Computed values

DFT (r2SCAN) run on iridium in Fm-3m, pair of substitutional copper (replacing iridium) and interstitial nitrogen atoms, 108-site supercell, pair distance 1.83 Å, no shared host neighbors, N coordinated to 3 Ir finished: nearest N–Ir separation = 1.90 Å